{"compound": "monoclinic Ag4AlF7", "space_group": "C2/m", "method": "DFT-r2SCAN", "r2SCAN E_g w/o SOC [eV]": 1.10}
{"compound": "tetragonal Au2Mn", "space_group": "I4/mmm", "method": "DFT-r2SCAN", "atomic volume [Å3/atom]": 17}
{"compound": "orthorhombic NpO6SbTl", "space_group": "Imma", "method": "DFT-r2SCAN", "electron effective mass [mₑ]": 1.00}
{"compound": "orthorhombic Ga2YZn5", "space_group": "Immm", "method": "DFT-r2SCAN", "position of the reflectivity dip [nm]": 580, "dip reflectance [%]": 58}
{"compound": "monoclinic Ba3Ge4O14Sc2", "space_group": "C2", "method": "DFT-r2SCAN", "K/G": 2.13, "compressional wave velocity [km s⁻¹]": 5.60, "transverse sound velocity [km s⁻¹]": 3.01, "mean sound speed [km s⁻¹]": 3.36, "Debye temperature (Θ_D) [K]": 407, "amorphous limit of the lattice thermal conductivity [W/(m·K)]": 1.1}
{"compound": "O′3-type Co2Na3O6Sb", "method": "r2SCAN+U", "K/G": 1.70, "compressional wave velocity [km s⁻¹]": 6.31, "transverse sound velocity [km s⁻¹]": 3.62, "mean sound speed [km s⁻¹]": 4.02, "Debye temperature (Θ_D) [K]": 537, "amorphous limit of the lattice thermal conductivity [W/(m·K)]": 1.5}
{"compound": "Ti6NiTe2", "space_group": "P-62m", "method": "DFT-r2SCAN", "DOS(E_F) [per eV per atom]": 0.69}
{"compound": "cubic AlHfPdPt", "space_group": "F-43m", "method": "DFT-r2SCAN", "interband ε_2 at 3 eV": 6.8, "interband ε_2 at 5 eV": 11}
{"compound": "orthorhombic As3Ba6O", "space_group": "Cmc21", "method": "r2SCAN+rVV10", "N_5d(E_F) of Ba in states/(eV·Ba atom)": 0.30, "N_4s(E_F) of As in states/(eV·As atom)": 0.019, "N_4p(E_F) of As in states/(eV·As atom)": 0.091, "N_2p(E_F) of O in states/(eV·O atom)": 0.024}
{"compound": "hexagonal In4Ir2Sc3", "space_group": "P-6", "method": "DFT-r2SCAN", "scandium 3d occupation number per atom": 1.8, "occupied Sc 3d band center relative to the Fermi level [eV]": -2.05, "iridium 5d occupation number per atom": 8.1, "occupied Ir 5d band center relative to the Fermi level [eV]": -2.64, "indium 5s occupation number per atom": 1.1, "occupied In 5s band center relative to the Fermi level [eV]": -6.20}
{"compound": "monoclinic Co3Ir7", "space_group": "C2/m", "method": "DFT-r2SCAN", "distance between the nearest cobalt and iridium atoms [Å]": 2.61, "shortest Ir–Ir bond length [Å]": 2.63}
{"compound": "rhombohedral Hg3In2SSe5", "space_group": "R3", "method": "r2SCAN+rVV10", "mercury 5d occupation number per atom": 10, "occupied Hg 5d band center relative to the valence band maximum [eV]": -6.44, "indium 5s occupation number per atom": 1.0, "occupied In 5s band center relative to the valence band maximum [eV]": -6.21, "indium 5p occupation number per atom": 1.6, "selenium 4p occupation number per atom": 4.7}